Simulation summary

formula & space group & case & functional & remark & result \\
\hline
hydroxylated α-cristobalite SiO₂(101) (single silanols, 4.9 OH/nm²) & - & N atom (in C6H17N3Zr; bonded to 2 C and Zr; accepting an H bond from O) of the adsorbed product of the step O-Zr(NMe2)3* + O → O-Zr(NMe2)2(NMeCH2)* + OH (earlier: Zr(NMe2)4 binds at O-H and loses NMe2 as HNMe2), coverage 0.61 per nm² & PBEsol ΔSCF on r²SCAN+rVV10 geometries & its lab check passed, but had no case like this; the product may have lower forms & N 1s binding energy (referenced to the vacuum level of the adsorbate-free surface, calibrated to one measured line) 403.78 eV \\
β-ZrF₄ (-111) surface & - & ligand transfer F* + AlCl(CH3)2 → CH3* + AlFCl(CH3), which hands CH3 to a top Zr atom (originally bonded to 6 F), 1.80 nm² cell & r²SCAN+rVV10 & - & bond length of the newly formed C–Zr bond in the product state 2.18 Å \\
Si dangling-bond defect backed by Ge, O and Si, one each, near the interface of HfO₂/SiO₂ on Si₀.₇₅Ge₀.₂₅(001) strained to Si & - & 0.6 Å into the Si0.75Ge0.25 from interface 1, the upper (001) face of Si0.75Ge0.25 against SiO2, total charge -1, reaction: Si-H → bare Si + H in a nearby bond & r²SCAN + transition-state theory with a kT/h prefactor & one path at one site in one model; the bonds that change differ from those named; the same calculation in HSE06 missed its lab check & zero-point-corrected log10 of the reverse reaction rate in s⁻¹ at 125 °C 8.0; zero-point-corrected log10 of the reverse reaction rate in s⁻¹ at 400 °C 10.2 \\
gas-phase protolysis Ru(C2H5)Cp(CO)2 + PH3 → Ru(PH2)Cp(CO)2 + C2H6 & - & - & PBE0-D3(BJ)//ωB97X-D3(BJ) & the same calculation in ωB97M-V missed its lab check on transition metals' reaction enthalpies & ΔH_rxn at 298 K -98.6 kJ/mol \\
gas-phase ion-pair formation e⁻ + MoO2H(iPr-amd) → Mo(O)H(iPr-amd)⁺ + O⁻ + e⁻ & - & iPr-amd: N,N'-diisopropylacetamidinato & PBE0-D3(BJ)//ωB97X-D3(BJ) & not checked against measurements & thermochemical threshold at 0 K 11.20 eV \\
reaction Hf(CH3O)(MeCp)(CH3)* → Hf(CH3O)(MeCp)* + CH3* on Si-terminated HfSi(210) (axes b < c < a) & - & - & RPBE//rev-vdW-DF2 & - & activation energy (E_a) relative to the adsorbed reactant state 0.98 eV \\
β-Ga2O3 & C2/m & Hf on Ga's site next to a vacancy of Ga, charge -1, spin 1/2, on the Ga site with 4 O at a mean 1.84 Å and the Ga site with 4 O at a mean 1.84 Å, about Cs symmetry, nucleus: Ga with 4 O at 1.83 to 1.86 Å, 3.27 Å from the atom with the most spin, mean of 2 alike & DD-PBE0 on HSE06 geometries & this charge is never the stable one; the isotropic part lacks core polarization & A_iso(⁶⁹Ga) -3.45 MHz; ⁶⁹Ga anisotropic hyperfine parameter b (A∥ = a + 2b) 0.40 MHz \\
O₂_ads → 2 O_ads on Ru(0001) (PF₃ precoverage = 2.9 nm⁻²) & - & 1.02 nm² cell & r²SCAN+rVV10//rev-vdW-DF2 & the same calculation in rev-vdW-DF2 missed its lab check on clean surfaces' barriers; an adsorbed state may be short-lived; the saddle is mainly another motion than the bond's breaking & activation energy (E_a) relative to the adsorbed reactant state 0.20 eV \\
anatase TiO2 & I41/amd & F on O's site next to N on O's site, charge +1, spin 1/2, about Cs symmetry, nucleus: Ti with 4 O at 1.81 to 1.98 Å, 1 N at 2.05 Å and 1 F at 2.12 Å, 2.05 Å from the atom with the most spin & DFT-HSE06 & this charge is never the stable one & principal value of A(⁴⁷Ti) with the smallest magnitude 4.08 MHz; principal titanium-47 hyperfine parameter of intermediate magnitude 4.99 MHz; largest-magnitude principal value of the ⁴⁷Ti hyperfine tensor 5.90 MHz; core correction A_1c to the isotropic ⁴⁷Ti HFCC -0.17 MHz \\
(0001) face of wurtzite-structure ZnO after hydroxylation, carrying 5.6 OH bridges per nm² & - & O atom (in C5H14NOSn; bonded to H and Sn, and to Zn of the surface; donating an H bond to O) of the adsorbed product of the step O-Sn(iPr)(NMe2)2* + H2O → O-Sn(iPr)(NMe2)(OH)* + HNMe2 (earlier: Sn(iPr)(NMe2)3 binds at O-H and loses NMe2 as HNMe2), coverage 0.92 per nm² & r²SCAN ΔSCF on r²SCAN+rVV10 geometries & its lab check passed, but had no case like this; the slab has an unscreened polarization field; the slab's own field lowers the top's lines by roughly 0.2 eV against the substrate's; the product may have lower forms & O 1s binding energy (referenced to the vacuum level of the adsorbate-free surface, calibrated to one measured line) 534.49 eV; O 1s relative binding energy (substrate line set to zero) 1.21 eV; O 1s BE shift from the substrate line (initial-state part only) 0.35 eV \\
zincblende ZnO with 4.17% Ce and 4.17% charge-compensating vacancies on the cation sublattice & - & stress-free, one quasi-random Zn44Ce2O48 cell & DFT-PBEsol & not checked against measurements & a-axis lattice parameter 4.549 Å \\
wurtzite AlN(0001) capacitor with short-circuited Pt(111) electrodes & - & 8 cation planes thick, fcc Pt strained to fit the film, abrupt single-domain model, with 1/3 N removed for each outermost cation at its top interface, polarized toward the top interface, planes counted from the interface that the polarization points away from & r²SCAN+rVV10 & not checked against measurements; an electrode reconstructed & cation–anion polar displacement along the film normal in cation plane 1 0.48 Å; cation–anion polar displacement along the film normal in cation plane 2 0.55 Å; cation–anion polar displacement along the film normal in cation plane 3 0.56 Å; cation–anion polar displacement along the film normal in cation plane 4 0.56 Å; cation–anion polar displacement along the film normal in cation plane 5 0.56 Å; cation–anion polar displacement along the film normal in cation plane 6 0.56 Å \\